Simulation summary

r²SCAN predicts that orthorhombic PdSi ((001) plane strained biaxially by -3%, remaining dimensions unchanged) has a density of electronic states g(E) within roughly 0.2 eV on either side of the Fermi level of 0.255 states/eV per atom, an elastic strain energy of 32.11 meV/atom and an average in-plane normal stress (+ tensile, − compressive) of -12.54 GPa.

PBEsol predicts that W$_{4}$V$_{2}$CN (space group P$\bar{3}$m1) has a density of electronic states g(E) within roughly 0.2 eV on either side of the Fermi level of 0.750 states/eV per atom.

LDA gives Lu$_{2}$AsBi (space group R$\bar{3}$m) a density of electronic states g(E) within roughly 0.2 eV on either side of the Fermi level of 0.182 states/eV per atom and a mean carrier speed at the Fermi energy of 6.915 10⁵ m/s.

r²SCAN gives CrGe$_{4}$ (space group Im$\bar{3}$m) a density of electronic states g(E) within roughly 0.2 eV on either side of the Fermi level of 0.502 states/eV per atom, a spin polarization P close to the Fermi level of 32.04 % and a largest single-site spin moment (m$_{max}$) of 2.311 Bohr magnetons.

r²SCAN gives HfZrInN (space group P$\bar{3}$m1) a density of electronic states g(E) within roughly 0.2 eV on either side of the Fermi level of 0.365 states/eV per atom.

PBEsol+SOC gives La$_{4}$Ni$_{2}$Zn$_{2}$BC (space group I4/mmm) a density of electronic states g(E) within roughly 0.2 eV on either side of the Fermi level of 0.755 states/eV per atom.

HSE06 predicts that In$_{3}$NSb$_{2}$ (space group P3m1) has a density of electronic states g(E) within roughly 0.2 eV on either side of the Fermi level of 0.147 states/eV per atom.

PBEsol gives ordered Sb$_{1.5}$P$_{0.5}$As$_{2}$Al (space group R3m) a density of electronic states g(E) within roughly 0.2 eV on either side of the Fermi level of 0.314 states/eV per atom.

HSE12s predicts that hcp Au (space group P63/mmc) (+1% uniaxial strain along [11-20], other dimensions held) has a density of electronic states g(E) within roughly 0.2 eV on either side of the Fermi level of 0.257 states/eV per atom and a mean carrier speed at the Fermi energy of 14.59 10⁵ m/s.

r2SCAN+D3(BJ) gives LaAuSTe (space group R$\bar{3}$m) a density of electronic states g(E) within roughly 0.2 eV on either side of the Fermi level of 0.023 states/eV per atom.

PBEsol+SOC predicts that WMo$_{2}$Cr (space group P4/mmm) has a density of electronic states g(E) within roughly 0.2 eV on either side of the Fermi level of 0.621 states/eV per atom and a mean carrier speed at the Fermi energy of 4.155 10⁵ m/s.

optB86b-vdW gives PbGe2Si5 (space group R3m) a density of electronic states g(E) within roughly 0.2 eV on either side of the Fermi level of 0.112 states/eV per atom.

HSE06 predicts that CaHfAu2 (space group P4/mmm) has a density of electronic states g(E) within roughly 0.2 eV on either side of the Fermi level of 0.473 states/eV per atom and a mean carrier speed at the Fermi energy of 5.890 10⁵ m/s.

PBEsol gives Nb$_{2}$C (space group P$\bar{3}$m1) a density of electronic states g(E) within roughly 0.2 eV on either side of the Fermi level of 0.491 states/eV per atom, a mean carrier speed at the Fermi energy of 2.945 10⁵ m/s, a free-carrier plasma energy averaged over all directions of 3.188 eV, a Drude ħω_p (ab-plane component) of 3.160 eV, a ρ$_{0λ}$ averaged over transport directions of 19.48 10⁻¹⁶ Ω m² and a basal-plane ρλ of 19.44 10⁻¹⁶ Ω m².

HSE06 predicts that MoS$_{2}$ (space group R$\bar{3}$m) has a density of electronic states g(E) within roughly 0.2 eV on either side of the Fermi level of 0.361 states/eV per atom and a mean carrier speed at the Fermi energy of 4.532 10⁵ m/s.

r2SCAN+D3(BJ)-ATM gives Cu$_{5}$Ga (space group Cmmm) ((001) plane strained biaxially by +2%, remaining dimensions unchanged) a density of electronic states g(E) within roughly 0.2 eV on either side of the Fermi level of 0.310 states/eV per atom, an elastic strain energy of 9.411 meV/atom and an average in-plane normal stress (+ tensile, − compressive) of 6.043 GPa.